Computed values

Crystal & Symmetry & Functional & Maximum atom-resolved spin moment [Bohr magnetons] \\
\hline
HgMnTe2 & Cm & PBE+U & 4.567 \\